Simulation summary

* wurtzite ZnTe in P63mc, (11-20) surface, 8.7 Å film: PBE+D3 surface energy 0.41 J/m2; vs measured: ZnTe (F-43m): surface energy = 0.56 J/m² ((110) face, fracture energy, fracture experiments)
* (11-20) rhombohedral lithium niobate surface in No. 161, 5.2 Å thin film: MACE-MPA-0 (machine-learned potential) surface energy 0.84 J/m2
* indium antimonide (InSb), (1 1 0) facet, 9.2 Å thin film: revPBE (remark: doubtful: it includes the strain energy of another functional's geometry) surface energy 0.30 J/m2
* (1 0 0) ordered MgSn0.5Si0.5N2 surface in No. 82, 9.5 Å thin film: PW91 (remark: doubtful: it includes the strain energy of another functional's geometry) surface energy 2.79 J/m2
* (1 0 0) Zn3SSe2 surface in No. 36, 5.9 Å thin film: PET-OMAD-S+D3(BJ) (machine-learned potential) surface energy 0.66 J/m2
* (0001) GaAlO3 surface in No. 148, 8.8 Å thin film: DFT (PBEsol) surface energy 1.12 J/m2
* Y2O2Te in I4/mmm, (100) surface, 3.9 Å film: DFT (PBEsol) surface energy 0.95 J/m2
* gallium antimonide (GaSb), (1 1 0) facet, 6.5 Å thin film: r2SCAN meta-GGA surface energy 0.59 J/m2